Computed values

We ran MACE-MPA-0 (machine-learned potential) on a (010) slab of orthorhombic FeSb2 (iron diantimonide) (Pnnm) (9.7 Å film) and found that its specific surface energy is 0.9 J/m^2.

We ran PET-OMat-S (machine-learned potential) on tetragonal Ag2Cs3Cl3IBr (I-4m2) and found that its volume per atom is 40 Å3/atom.

We ran r²SCAN on a substitutional H impurity at the O site (H(O)) (site 2 of 4) in monoclinic TiYSi2O7 (C2) (4.76% H) and found that its total magnetization of the cell is 4 μ_B and its largest single-site spin moment (m_max) is 1.238 μ_B.

We ran r²SCAN on a substitutional Sr impurity at the Rb site (Sr(Rb)) in orthorhombic RbTe (Pbam) (1 in 16) and found that its length of lattice vector a is 5.913 Å, its b-axis length is 11.19 Å, its cell length c is 4.815 Å, its mean distance between the dopant and its 11 nearest neighbours is 3.697 Å and its change in cell volume per atom is -1.168 %.

When a neutral Co vacancy in TiNbCo6 (Fm-3m) (32-atom cell) is calculated with GGA-PBEsol, the density of electronic states g(E) within roughly 0.4 eV on either side of the Fermi level is 1.281 states/eV per atom, the degree of spin polarisation around EF is -9.60 %, the total magnetization of the cell is 3.793 μ_B and the largest single-site spin moment (m_max) is 0.536 μ_B.

When the tetragonal Sn2PbSSe2(110) surface (I4/mmm) (8.9 Å film) is calculated with HSE, the E_vac − E_VBM is 4.2 eV.

We ran PBEsol+DMFT on tetragonal Co8Mo (I4/mmm) and found that its largest screened d-shell local moment in the paramagnetic phase is 0.472 μ_B, its maximum instantaneous local moment of a d shell is 1.764 μ_B and its mass enhancement m*/m is 1.808.

We ran BLYP on Fr2TaCl6 (Fm-3m) (remark: doubtful: it includes the strain energy of another functional's geometry) and found that its formation energy from the elements is -1.7 eV per atom.

When orthorhombic Ir2VTiY (F222) is calculated with HSE, the calculated VBM–CBM gap is 0.0 eV.

When tetragonal ordered Sr0.5Ca0.5TiN2 (P4mm) is calculated with r²SCAN, the length of lattice vector a is 3.839 Å and the cell length c is 7.620 Å.

When a (100) slab of GaScY (about 8 Å thick (on the ordered crystal's own axes), with In for the outermost Ga) is calculated with r²SCAN, the calculated VBM–CBM gap is 0.0 eV.

When a substitutional Zn impurity at the Ni site (Zn(Ni)) in cubic AlNiGe (F-43m) (1 in 8) is calculated with MS-B86bl, the density of electronic states g(E) within roughly 0.4 eV on either side of the Fermi level is 0.278 states/eV per atom.

We ran sX-LDA on the tetragonal CdRb2F4(001) surface (I4/mmm) (13.8 Å film) and found that its E_vac − E_CBM is 1.7 eV.

When a neutral Ag-on-Pt antisite (Ag(Pt)) in triclinic Ag2PtBa4 (P-1) (35-atom cell) is calculated with r²SCAN, the density of electronic states g(E) within roughly 0.4 eV on either side of the Fermi level is 0.632 states/eV per atom.

When trigonal OsNaKCl6 (P312) is calculated with CAM-B3LYP (remark: doubtful), the calculated widest gap in the density of states around EF is 4.695 eV and the calculated electronic gap between occupied and empty levels is 4.695 eV.

We ran GGA-PBEsol on hexagonal ordered Ba0.5Ca0.5As (P-6m2) and found that its bulk elastic modulus is 43 GPa.